binary-encounter-Bethe (BEB) theory on Hartree-Fock orbitals with an ωB97M-V threshold gives gaseous ZrF(NMe2)2 (name: bis(dimethylamido)fluorozirconium) (remark: not checked against measurements; Hartree-Fock's electronic state may differ from DFT's) a total electron-impact ionization cross section at 50 eV of 19.2 Å², a total electron-impact ionization cross section at 70 eV of 20.5 Å², a total electron-impact ionization cross section at 100 eV of 20.2 Å², a total electron-impact ionization cross section at 200 eV of 16.4 Å², a total electron-impact ionization cross section at 500 eV of 9.78 Å² and a total electron-impact ionization cross section at 1000 eV of 5.97 Å².
LAK on r²SCAN geometries predicts that an In atom (bonded to 5 O at 2.03 to 2.21 Å) in amorphous multicomponent oxide with In, Ga and Zn cations in a mole ratio of 5:1:6 (defect-free, melt-quenched sample 4) (remark: such values missed their lab check, which had only other elements; a learned potential made the glass) has a quadrupole coupling C_Q of ¹¹⁵In of 377 MHz.
r²SCAN+SOC predicts that LuCoC2 (space group Amm2) (r2SCAN structure, axes a < b < c) has a mean Fermi velocity of 2.96 ×10⁵ m/s.
transition-state theory on optB88-vdW//r²SCAN+rVV10 (no better than guessing on published processes) gives the initial uptake of bis(cyclopentadienyl)dihydridomolybdenum after the inhibitor aniline (100 Pa; a full layer wherever it stays) on bare W(110) vs. amorphous Si$_{3}$N$_{4}$ (4.3 nm⁻² NH$_{2}$, 4.3 nm⁻² NH) (at 10 Pa precursor) (remark: r2SCAN+rVV10 missed its lab check on sticking probabilities; first steps on ideal surfaces, not a film's selectivity; one patch of a glass that a learned potential made; the slab has a lower form; this approach missed its lab check on selectivity; uptake on W(110) may be too high) a log10 of the uptake rate on W(110) over that on Si3N4 (150 °C) of 18.5.
ωB97X-D3(BJ) predicts that gaseous GeClBr2⁻ (singlet, anion of: dibromochlorogermyl radical) has a harmonic wavenumber (mode 1 of 6 in ascending order) of 82 cm-1, a harmonic wavenumber (mode 2 of 6 in ascending order) of 103 cm-1, a harmonic wavenumber (mode 3 of 6 in ascending order) of 129 cm-1, a harmonic wavenumber (mode 4 of 6 in ascending order) of 232 cm-1, a harmonic wavenumber (mode 5 of 6 in ascending order) of 247 cm-1 and a harmonic wavenumber (mode 6 of 6 in ascending order) of 328 cm-1.
ωB97M-V//ωB97X-D3(BJ) predicts that gaseous NbMe⁺ (cation of: methylniobium) has a ground-state spin multiplicity of 4.
harmonic transition-state theory on optB88-vdW//rev-vdW-DF2 predicts that AlFI(a) → AlF(a) + I(a) on the Al-terminated (110) face of Al$_{3}$Ta (remark: the same calculation in rev-vdW-DF2 missed its lab check on barriers; the saddle has no imaginary mode on a rigid slab) has a log10 of the forward rate constant in s⁻¹ (200 °C) of 6.7, a log10 of the forward rate constant in s⁻¹ (300 °C) of 7.9, a log10 of the forward rate constant in s⁻¹ (400 °C) of 8.7 and a log10 of the backward rate constant in s⁻¹ (300 °C, per site at unit coverages) of 10.8.
transition-state theory on r²SCAN+rVV10 predicts that the reaction SiH2Cl2(g) → SiH2Cl* + Cl* (dissociative adsorption) at the two atoms of one dimer (bare Si and bare Si) on otherwise H-covered Si0.75Ge0.25(001)-2×1, strained to the lattice of Si (−1.0%) (2.36 nm² cell) (remark: this method missed its lab check on barriers; one random arrangement of the alloy) has a log10 of the rate of crossing the barrier in s⁻¹ (from the gas at 1 Torr, per free site, 400 °C) of 3.0, a log10 of the rate of crossing the barrier in s⁻¹ (from the gas at 1 Torr, per free site, 600 °C) of 2.7, a log10 of the rate of crossing the barrier in s⁻¹ (from the gas at 1 Torr, per free site, 800 °C) of 2.5, a log10 of the rate of crossing the barrier in s⁻¹ (from the gas at 1 Torr, per free site, 1000 °C) of 2.4, a log10 of the rate constant of crossing the barrier in s⁻¹ (from the adsorbed state, 400 °C) of 11.4 and a log10 of the rate constant of crossing the barrier in s⁻¹ (from the adsorbed state, 600 °C) of 11.4.
r²SCAN with HSE06 band edges predicts that S incorporated on the O sublattice (S$_\text{O}$) in B-tantalum pentoxide (Wyckoff site 4e with 2 Ta neighbors at an average distance of 1.91 Å, under the growth conditions most favorable to the defect, Δμ_S = -0.18 eV and Δμ_O = -3.04 eV relative to the elemental phases) (remark: an unsure finite-size correction; not checked against measurements) has a formation energy with Fermi level at valence band top (charge +6) of -11.23 eV.
r²SCAN+rVV10 gives a single Ir adatom at a B-type step on Ir(111) with Ta in every other edge site (remark: this method missed its lab check on barriers; the added element's arrangement is assumed) a hopping barrier on the upper terrace of 0.452 eV, a hopping barrier along the step's foot of 1.143 eV, a barrier for descending the step by a hop, from its upper edge of 0.445 eV and a Ehrlich-Schwoebel barrier by a hop (descent saddle less terrace saddle) of -0.585 eV.
r²SCAN predicts that an O atom (bonded to 2 In and 2 Zn; 2.45 Å from the defect) at an O vacancy holding one H (charge -1; as H on metal; the missing O was bonded to 1 In and 3 Zn; nearest metals In at 1.4 Å, Zn at 1.8 Å, Zn at 2.1 Å, Zn at 2.7 Å and Zn at 3.3 Å) in a-InZnO (In:Zn = 1:3) (remark: not checked against measurements; a learned potential made the glass; it may ionize in a larger cell; metals trap two of the electrons, and in HSE06 such forms are almost never as stable as charge +1; without the cell's charged background, about 0.2 eV higher per unit of positive charge; with the core hole its sign may differ) has an initial-state O 1s binding-energy shift (relative to its element's mean in the defect-free film) of -0.03 eV and an initial-state O 1s binding-energy shift (relative to the same atom without the defect) of -0.40 eV.
r²SCAN ΔSCF on r²SCAN+rVV10 geometries gives a C atom (in a molecule with no bond to the surface; bonded to 3 H and Si; one of 3 alike) of intact adsorbed SiMe3(OEt) on amorphous SiO$_{2}$ with a surface OH density of 4.1 nm⁻² (coverage 0.69 × 10¹⁴ cm⁻²) (remark: its lab check passed, but had no case like this; one small patch, and a learned potential made the glass; the surface is metastable, as it has a lower form) a core-level C 1s binding energy (from the vacuum level of the adsorbate-free surface, calibrated to one measured line) of 289.46 eV.